Simulation summary

When Zn3Eu in Fm-3m, #225 (lattice fixed to that of EuAu3) is calculated with PBEsol, the mean distance to the nearest neighbour is 2.979 Å and the mean distance from the Zn site to its 8 nearest neighbours is 2.979 Å.
When GaBP2 in P3m1, #156 is calculated with PBEsol (remark: doubtful: the gap is so narrow that the bands may be inverted), the electron effective mass is 0.32 electron masses.
When HGaO2 in P213, #198 is calculated with r2SCAN (remark: doubtful: it includes the strain energy of another functional's geometry), the energy relative to the Pmn21 structure is 102.9 meV/atom.
When WGe2 in I4/mmm, #139 (under uniaxial strain of +1.5% in the [001] direction, other dimensions fixed) is calculated with PBEsol, the density of states within about 0.2 eV of the Fermi level is 0.310 states/eV per atom, the mean Fermi velocity is 4.782 10⁵ m/s, the energy relative to the unstrained cell is 3.642 meV/atom and the uniaxial stress, positive in tension is 5.259 GPa.
We ran r2SCAN on PbHfBa2O6 in P4/mmm, #123 (under uniaxial strain of +2.4% in the [001] direction, other dimensions fixed) and found that its mean distance to the nearest neighbour is 2.285 Å, its shortest distance from O to its first shell of neighbours is 2.095 Å and its longest distance from O to its first shell of neighbours is 2.228 Å.
We ran SevenNet-l3i5 (machine-learned potential) on Sn2Na2O5 in P4/mmm, #123 (remark: doubtful: the cell is unstable against strain in DFT) and found that its elastic constant C11 is 139.8 GPa, its elastic constant C12 is 175.6 GPa, its elastic constant C13 is 41.57 GPa, its elastic constant C33 is 111.1 GPa and its elastic constant C44 is 22.90 GPa.
We ran PBEsol on ordered Cd0.75Hg0.25S in P3m1, #156 (lattice fixed to that of Cd3HgSe4) and found that its mean distance to the nearest neighbour is 2.640 Å and its mean distance from the S site to its 4 nearest neighbours is 2.644 Å.
We ran PBEsol on ordered Ge0.5Si0.5O2 in P63, #173 and found that its hole mass (harmonic mean over directions) is 2.140 m_e.